We ran HSE06 on r2SCAN geometries on an O atom (neighbours Zn at 1.96 Å (which has 4 O), Zn at 2.05 Å (4 O), In at 2.19 Å (6 O), In at 2.51 Å (5 O); 3.38 Å from the defect) at an O vacancy (charge +1; the missing O was bonded to 3 In; nearest metals In at 1.9 Å, In at 2.0 Å, In at 2.6 Å, Ga at 2.9 Å and In at 3.1 Å) in a-InGaZnO4 (low density, 5.53 g/cc) (remark: not checked against measurements; a learned potential made the glass; this form is never the stable one in HSE06) and found that its isotropic ¹⁷O hyperfine coupling is -66.7 MHz, its principal ¹⁷O hyperfine value (smallest in size) is -52.4 MHz, its principal ¹⁷O hyperfine value (middle in size) is -52.9 MHz and its principal ¹⁷O hyperfine value (largest in size) is -94.6 MHz.